Computed values

1. amorphous Si₃N₄ film surface with NH₂ and NH site densities of 4.3 and 4.3 nm⁻², respectively, dichlorobis(cyclopentadienyl)hafnium adsorbed on a full inhibitor layer of acetylacetone (enol) (bound by Hacac + NH2* → C5H7O2* + NH3; 3.4 per nm²), 1.16 nm² of surface per supercell: transition-state theory on optB88-vdW//r²SCAN+rVV10 (remark: not checked against measurements; one patch of a glass that a learned potential made; the slab has a lower form; with estimated vibrations) activation energy of non-dissociative desorption at 250 °C (Arrhenius) 0.84 eV, log10(k_des/s⁻¹) for molecular desorption at 150 °C 7.6, log10(k_des/s⁻¹) for molecular desorption at 250 °C 9.6, log10(k_des/s⁻¹) for molecular desorption at 350 °C 10.8
2. wurtzite gallium mononitride (P6₃mc, hexagonal), phosphorus incorporated on the nitrogen sublattice paired with the nitrogen vacancy, charge 0, spin 1/2, about Cs symmetry, nucleus: Ga with 4 N at 1.93 to 1.94 Å, 6.19 Å from the atom with the most spin: hybrid DFT (HSE06) nuclear quadrupole coupling constant (NQCC) of gallium-69 3.43 MHz, asymmetry parameter η 0.11, Voronoi atomic spin population ρ 0.010 electrons, integrated s spin density inside the atomic PAW sphere 0.003 electrons, net p-electron spin within the atom's projector augmented-wave sphere 0.006 electrons, atomic d spin population ρ_d (PAW sphere) 0.002 electrons
3. dissociation of BOC(CH₃)(CHC(CH₃)(O))* into acac* and B* on Co(0001), acac: acetylacetonate: r²SCAN+rVV10//rev-vdW-DF2 (remark: not checked against measurements) ΔE_rxn (species adsorbed separately) 0.81 eV
4. bimolecular oxidative-addition reaction between Mo(CO)₅(g) and Si₂H₆(g) producing Mo(SiH₃)₂(CO)₅(g): transition-state theory with Eckart tunneling on PBE0-D3(BJ)//ωB97X-D3(BJ) (ωB97X-V for some structures) (remark: the same calculation in ωB97M-V missed its lab check on rates; overstated, as the saddle lies below the reactants; may be far slower at low pressure) log10 rate constant (cm3 molecule-1 s-1, 100 °C, high-P limit) -11.9, log10 rate constant (cm3 molecule-1 s-1, 200 °C, high-P limit) -12.4, log10 rate constant (cm3 molecule-1 s-1, 300 °C, high-P limit) -12.6, log10 rate constant (cm3 molecule-1 s-1, 400 °C, high-P limit) -12.8
5. indium gallium zinc oxide (P2/m, monoclinic), gallium vacancy, Ga and Zn ordered in rows, charge -2, spin 1/2, about Cs symmetry, nucleus: In with 6 O at 2.09 to 2.25 Å, 4.81 Å from the atom with the most spin, mean of 2 alike: PBEsol on HSE06 geometries (remark: this charge is never the stable one; a lower, rearranged state exists; the state is in doubt; the isotropic part lacks core polarization) A_iso(¹¹⁵In) -26.3 MHz, anisotropic ¹¹⁵In hyperfine interaction constant b (A∥ = a + 2b) 0.84 MHz
6. ligand redistribution IrCl(CO)₃(g) + Al(CH₃)₃(g) → Ir(CH₃)(CO)₃(g) + Al(CH₃)₂Cl(g): ωB97X-D3(BJ) Δ_rS(298 K, 1 bar) 14.8 J/(mol K), ZPE correction to ΔH_rxn 3.4 kJ/mol
7. a-InZnO (In:Zn = 1:2), In atom (bonded to 6 O; 2.62 Å from the defect) at interstitial H (charge -1; as H on metal; nearest metals Zn at 1.5 Å, In at 2.2 Å, Zn at 2.5 Å, In at 2.6 Å and Zn at 2.8 Å): DFT (r2SCAN) (remark: not checked against measurements; a learned potential made the glass; usually not the lowest form at this charge; includes a lasting rearrangement of the glass; without the cell's charged background, about 0.2 eV higher per unit of positive charge; with the core hole its sign may differ) initial-state In 1s binding energy relative to the average for indium in the defect-free film 0.14 eV, change in the atom's initial-state In 1s binding energy on introducing the defect 0.10 eV
8. perovskite SrTiO3, (111) film clamped to the lattice of SrMoO3, space group Cc, pseudocubic axes a ≤ b ≤ c: DFT (PBEsol) (remark: not checked against measurements; functionals give different space groups; omits the quantum motion that keeps real SrTiO3 non-polar) mean Ti polar displacement along the a axis 0.087 Å, b component of the average Ti polar displacement 0.073 Å, mean Ti polar displacement along the c axis 0.069 Å